Computed values

formula	symmetry	functional	shear modulus [GPa]	Young's modulus [GPa]
V8O	P42/mnm, no. 136	r2SCAN	72	193